DFT results

According to r2SCAN+D3(BJ), InTe (space group Cm) has an ω_max(Γ) of the simulation cell of 205.7 cm-1. At the PET-OMat-S+D3(BJ) (machine-learned potential) level, GaPGeS (space group P3m1) shows an ω_max(Γ) of the simulation cell of 380.4 cm-1. According to r2SCAN, chalcopyrite MgSnAs₂ has an ω_max(Γ) of the simulation cell of 289.0 cm-1. According to SevenNet-l3i5 (machine-learned potential), Ti₃ReNi₂ (space group P4/mmm) (remark: doubtful: it relaxed to a cell whose proportions differ from the given one's by over 8%) has an ω_max(Γ) of the simulation cell of 236.8 cm-1. At the PBEsol level, A15 Nb₃Au shows an ω_max(Γ) of the simulation cell of 232.3 cm-1, a polycrystalline Poisson's ratio ν (Hill average) of 0.345, a longitudinal acoustic velocity (polycrystalline average) of 5.085 km s⁻¹, a polycrystalline transverse sound velocity of 2.476 km s⁻¹ and a Debye temperature derived from elastic moduli of 320.3 K. Experimentally, Nb3Au (Pm-3n) has a Debye temperature of 280 K (A15, calorimetric). At the SevenNet-l3i5+D3(BJ) (machine-learned potential) level, H₃OCl (space group R3m) shows an ω_max(Γ) of the simulation cell of 2865 cm-1. According to MACE-MPA-0 (machine-learned potential), LaCrO₃ (space group R3̄c) (remark: not the ground state) has an ω_max(Γ) of the simulation cell of 640.3 cm-1. At the PET-OMAD-S+D3(BJ) (machine-learned potential) level, Bi₇AsS₁₂ (space group Pm) shows an ω_max(Γ) of the simulation cell of 333.8 cm-1. At the PBEsol level, ordered Al₀.₇₅In₀.₂₅N (space group P4̄3m) shows an ω_max(Γ) of the simulation cell of 674.5 cm-1 and a mixing energy relative to AlN and InN in the F4̄3m structure of 48.87 meV atom⁻¹. According to HSE06, Cd₅ZnS₄Te₂ (space group Cm) has an ω_max(Γ) of the simulation cell of 294.0 cm-1. According to r2SCAN, TaAsP (space group P1̄) has an ω_max(Γ) of the simulation cell of 381.9 cm-1. According to EAM (force field), L12 PtFe₃ (space group Pm3̄m) has an ω_max(Γ) of the simulation cell of 262.2 cm-1. According to PBEsol, Ba₂Ca₄Se₅S (space group C2) has an ω_max(Γ) of the simulation cell of 219.1 cm-1 and a directionally averaged hole effective mass (harmonic mean) of 0.418 m_e. At the EAM (force field) level, Ni₃PtAl₈ (space group Pm3̄m) shows an ω_max(Γ) of the simulation cell of 302.6 cm-1 and a mixing energy relative to PtAl₂ and NiAl₂ in the Fm3̄m structure of 9.394 meV atom⁻¹. At the r2SCAN level, InGaAlSb₃ (space group Cc) shows an ω_max(Γ) of the simulation cell of 311.4 cm-1. According to r2SCAN+D3(BJ), TePCl (space group P3m1) has an ω_max(Γ) of the simulation cell of 355.3 cm-1.